- vacant O site near the junction of HfO2 with the (001) surface of Ge, 2.4 Å into the amorphous HfO2 from interface 1, the upper (001) face of Ge against HfO2, total charge +1, reaction: H in the O vacancy → the vacancy + H on a nearby anion: r2SCAN + harmonic transition-state theory (remark: one path at one site in one model; more than one step, with one saddle converged; only H's modes are counted; no tunnelling; not checked against measurements) hydrogen/deuterium rate ratio of the forward reaction at 125 °C 1.9, hydrogen/deuterium rate ratio of the forward reaction at 400 °C 1.6, ratio of reverse rate constants for H and D, k_r(H)/k_r(D), at 125 °C 4.8, ratio of reverse rate constants for H and D, k_r(H)/k_r(D), at 400 °C 2.7
- gaseous Ga(iPr), name: isopropylgallium: binary-encounter-Bethe (BEB) theory on Hartree-Fock orbitals with an ωB97M-V threshold (remark: this method missed its lab check) maximum total electron-impact ionization cross section 12.0 Å²
- Ru(0001), with a full layer of H in fcc hollows, C atom (in a molecule with no bond to the surface; bonded to H and 2 C; one of 5 alike) of intact adsorbed benzaldehyde, coverage 0.99 per nm²: PBEsol ΔSCF on r2SCAN+rVV10 geometries (remark: not checked against measurements; a charge-transfer final state, so the main line may lie higher) core-level C 1s binding-energy shift (relative to C bonded to H and 2 C in gaseous benzaldehyde, a mean over 5 such atoms, after adding the adsorbate-free surface's work function) -1.73 eV
- a-In–Ga–Zn–O with cation ratio In:Ga:Zn = 2:1:2, O atom (bonded to 1 In, 1 Ga and 1 Zn; 3.28 Å from the defect) at an O vacancy (charge 0; the missing O was bonded to 2 In, 1 Ga and 1 Zn; nearest metals Zn at 1.5 Å, Ga at 1.6 Å, In at 2.7 Å, In at 2.7 Å and Zn at 3.2 Å): DFT-r2SCAN (remark: such values missed their lab check; a learned potential made the glass; the sign means little, as η is near 1) ¹⁷O C_Q -4.25 MHz, EFG asymmetry parameter η 0.93